Simulation summary

r2SCAN+rVV10 predicts that Y4Nb3O16As (No. 5) has a ρ of 5.51 g cm⁻³, an E_hull (compound itself excluded from the hull) of 3 meV/atom and a cohesive energy of the solid of 6.90 eV per atom.

r2SCAN+rVV10 predicts that ilmenite-type MnNiO3 has a ρ of 5.83 g cm⁻³, an E_hull (compound itself excluded from the hull) of -59 meV/atom and a cohesive energy of the solid of 5.19 eV per atom.

rev-vdW-DF2 predicts that Bi2SrLiI (No. 129) has a ρ of 6.90 g cm⁻³, an E_hull (compound itself excluded from the hull) of 9 meV/atom and a DOS at the Fermi level of 0.35 per eV per atom.

r2SCAN+D4 gives TaMoSe (P4/nmm) (no spin) a ρ of 10.64 g cm⁻³ and a DOS at the Fermi level of 0.48 per eV per atom.

DFT-r2SCAN predicts that fluorite-type thulium dihydride has a ρ of 8.78 g cm⁻³ and a DOS at the Fermi level of 0.19 per eV per atom. As measured, it has a density of 8.61 g/cm³ (fluorite).

DFT-PBEsol gives RhS2 (Pa-3) a ρ of 6.11 g cm⁻³ and a DOS at the Fermi level of 0.76 per eV per atom.

DFT-r2SCAN predicts that ThGeSe (I4/mmm) has a ρ of 8.76 g cm⁻³, an E_hull (compound itself excluded from the hull) of -97 meV/atom, a cohesive energy of the solid of 5.57 eV per atom and a DOS at the Fermi level of 0.16 per eV per atom. When ThGeSe (P4/nmm) is measured, the density is 8.91 g/cm³ (from X-ray cell).

DFT-r2SCAN gives NaAlSiS4 (I-4) a ρ of 2.07 g cm⁻³.

r2SCAN+rVV10 gives ZnBa2Br2Cl4 (No. 139) a ρ of 4.39 g cm⁻³ and a cohesive energy of the solid of 3.85 eV per atom.

DFT-PBE predicts that Nb2Se3S3 (No. 6) has a ρ of 4.91 g cm⁻³, an E_hull (compound itself excluded from the hull) of 53 meV/atom, a cohesive energy of the solid of 4.60 eV per atom and a DOS at the Fermi level of 0.30 per eV per atom.

r2SCAN+rVV10 gives TiCuNaS3 (No. 63) a ρ of 3.61 g cm⁻³, an E_hull (compound itself excluded from the hull) of 22 meV/atom and a cohesive energy of the solid of 4.47 eV per atom.

r2SCAN+D4 predicts that ScF3 (Pm-3m) has a ρ of 2.60 g cm⁻³ and an E_hull (compound itself excluded from the hull) of -4225 meV/atom. Measurements on ScF3 (Pm-3m) find a density of 2.53 g/cm³ (293 K).

r2SCAN+D4 gives LiAlC2N4 (No. 60) a ρ of 2.43 g cm⁻³ and an E_hull (compound itself excluded from the hull) of -13 meV/atom.

DFT-r2SCAN predicts that PtHgCd (Pmmm) has a ρ of 12.78 g cm⁻³, an E_hull (compound itself excluded from the hull) of 47 meV/atom and a DOS at the Fermi level of 0.30 per eV per atom.

DFT-PBEsol gives ScTaGeH (I4/mmm) a ρ of 8.88 g cm⁻³ and a DOS at the Fermi level of 0.31 per eV per atom.

DFT-r2SCAN predicts that BiZn6 (No. 147) has a ρ of 7.61 g cm⁻³, an E_hull (compound itself excluded from the hull) of 33 meV/atom, a cohesive energy of the solid of 1.55 eV per atom and a DOS at the Fermi level of 0.20 per eV per atom.

DFT-r2SCAN gives HgNi3N (No. 221) a ρ of 11.51 g cm⁻³, an E_hull (compound itself excluded from the hull) of -18 meV/atom, a cohesive energy of the solid of 3.87 eV per atom and a DOS at the Fermi level of 0.49 per eV per atom.

DFT-r2SCAN gives rutile titanium(IV) oxide a ρ of 4.25 g cm⁻³, an E_hull (compound itself excluded from the hull) of 14 meV/atom and a cohesive energy of the solid of 6.77 eV per atom. When it is measured, the density is 4.17 g/cm³ (rutile, given as specific gravity) and the cohesive energy is 6.5805 eV per atom (rutile, 0 K).

DFT-r2SCAN predicts that SnHgBi2F5 (No. 2) has a ρ of 7.48 g cm⁻³, an E_hull (compound itself excluded from the hull) of 94 meV/atom, a cohesive energy of the solid of 3.28 eV per atom and a DOS at the Fermi level of 0.03 per eV per atom.

DFT-r2SCAN gives PrMgPdZn3 (R3m) a ρ of 7.12 g cm⁻³, an E_hull (compound itself excluded from the hull) of 48 meV/atom and a DOS at the Fermi level of 0.44 per eV per atom.

r2SCAN+U predicts that VLi2O3 (No. 63) has a ρ of 3.12 g cm⁻³ and an E_hull (compound itself excluded from the hull) of 35 meV/atom.

r2SCAN+rVV10 gives HfMoSe4 (Pm) a ρ of 7.30 g cm⁻³, an E_hull (compound itself excluded from the hull) of 211 meV/atom, a cohesive energy of the solid of 4.85 eV per atom and a DOS at the Fermi level of 0.51 per eV per atom.

DFT-r2SCAN predicts that MoSi (Pm-3m) has a ρ of 7.41 g cm⁻³, an E_hull (compound itself excluded from the hull) of 392 meV/atom, a cohesive energy of the solid of 5.19 eV per atom and a DOS at the Fermi level of 1.15 per eV per atom.

DFT-r2SCAN predicts that InTi4B2C2 (No. 160) has a ρ of 5.54 g cm⁻³, a cohesive energy of the solid of 6.35 eV per atom and a DOS at the Fermi level of 0.191 per eV per atom.